Simulation summary

When In2PSb in Pmn21, orthorhombic is calculated with DFT-PBE (remark: doubtful), the shear modulus (Hill average) is 24.21 GPa, the Young's modulus (Hill average) is 61.73 GPa, the Poisson's ratio (Hill average) is 0.275, the Vickers hardness (empirical estimate) is 3.656 GPa, the longitudinal speed of sound in a polycrystal is 3.909 km/s and the transverse speed of sound in a polycrystal is 2.179 km/s.
We ran PET-OMAD-S (machine-learned potential) on Li4BaN2 in I41/amd and found that its shear modulus (Hill average) is 23.05 GPa, its Young's modulus (Hill average) is 60.16 GPa, its elastic constant C11 is 112.7 GPa, its elastic constant C12 is 1.11 GPa, its elastic constant C13 is 32.73 GPa and its elastic constant C33 is 108.4 GPa.
When InN in F-43m, cubic is calculated with DFT-PBE (remark: doubtful), the shear modulus (Hill average) is 48.19 GPa, the Young's modulus (Hill average) is 127.6 GPa, the elastic constant C11 is 154.6 GPa, the elastic constant C12 is 103.6 GPa, the elastic constant C44 is 73.65 GPa and the Poisson's ratio (Hill average) is 0.324.
When Cd3Hg5Zn2Te10 in P1 is calculated with Stillinger-Weber (force field), the shear modulus (Hill average) is 17.03 GPa, the Young's modulus (Hill average) is 45.30 GPa, the highest zone-centre vibration of the computed cell is 255.6 cm⁻¹ and the energy of mixing from Cd4ZnTe5 and Hg4ZnTe5 in the Cm structure is -0.025 meV/atom.
We ran PET-MAD-S 1.6+D3(BJ) (machine-learned potential) on InGa3Al3P7 in Cm, monoclinic and found that its shear modulus (Hill average) is 45.79 GPa, its Young's modulus (Hill average) is 115.3 GPa, its Poisson's ratio (Hill average) is 0.259 and its Vickers hardness (empirical estimate) is 6.914 GPa.
We ran PET-MAD-S 1.6 (machine-learned potential) on In2GaAl3P6 in Cm, monoclinic and found that its shear modulus (Hill average) is 40.20 GPa, its Young's modulus (Hill average) is 102.1 GPa, its highest zone-centre vibration of the computed cell is 417.0 cm⁻¹, its energy of mixing from GaAlP2 and InAlP2 in the R3m structure is -2.013 meV/atom, its Poisson's ratio (Hill average) is 0.270 and its Vickers hardness (empirical estimate) is 6.070 GPa.
We ran PET-OMAD-S (machine-learned potential) on TaSiC2 in P3m1 and found that its shear modulus (Hill average) is 86.50 GPa, its Young's modulus (Hill average) is 227.8 GPa, its elastic constant C11 is 357.7 GPa, its elastic constant C12 is 117.2 GPa, its elastic constant C13 is 131.3 GPa and its elastic constant C33 is 398.3 GPa.
We ran PET-MAD-S 1.6 (machine-learned potential) on WGeSi in Cmmm, orthorhombic and found that its shear modulus (Hill average) is 153.4 GPa, its Young's modulus (Hill average) is 362.6 GPa, its Poisson's ratio (Hill average) is 0.182, its longitudinal speed of sound in a polycrystal is 5.965 km/s, its transverse speed of sound in a polycrystal is 3.719 km/s and its elastic Debye temperature is 503.8 K.
We ran SevenNet-0 (machine-learned potential) on YScTaNbO8 in P2 and found that its shear modulus (Hill average) is 48.23 GPa, its Young's modulus (Hill average) is 129.5 GPa, its highest zone-centre vibration of the computed cell is 779.2 cm⁻¹, its energy of mixing from YScTa2O8 and YScNb2O8 in the P2 structure is -0.691 meV/atom, its Poisson's ratio (Hill average) is 0.343 and its longitudinal speed of sound in a polycrystal is 5.870 km/s.
In the lab, ScRu (Pm-3m) shows a Young's modulus of 155 GPa (B2). We ran PET-OMat-S (machine-learned potential) on B2 ScRu in Pm-3m and found that its shear modulus (Hill average) is 44.43 GPa, its Young's modulus (Hill average) is 120.3 GPa, its elastic constant C11 is 214.4 GPa, its elastic constant C12 is 98.12 GPa, its elastic constant C44 is 37.07 GPa and its Poisson's ratio (Hill average) is 0.354.
When Ta2NbSb in Ama2, orthorhombic is calculated with MACE-MPA-0 (machine-learned potential), the shear modulus (Hill average) is 83.62 GPa, the Young's modulus (Hill average) is 224.8 GPa, the highest zone-centre vibration of the computed cell is 208.0 cm⁻¹, the energy of mixing from Nb3Sb and Ta3Sb in the Pm-3n structure is -3.019 meV/atom, the Poisson's ratio (Hill average) is 0.344 and the longitudinal speed of sound in a polycrystal is 5.232 km/s.
We ran DFT-PBEsol on In4N3Cl3 in Cm, monoclinic and found that its shear modulus (Hill average) is 12.33 GPa, its Young's modulus (Hill average) is 33.51 GPa, its Poisson's ratio (Hill average) is 0.359, its longitudinal speed of sound in a polycrystal is 3.382 km/s, its transverse speed of sound in a polycrystal is 1.586 km/s and its elastic Debye temperature is 193.9 K.